Simulation summary

r²SCAN gives orthorhombic Cu5Ge (Cmmm) (constrained to the Cu5Si lattice) an average distance from each atom to its closest neighbor of 2.505 Å and a mean distance d_avg of the 12 nearest atoms from the Ge site of 2.544 Å.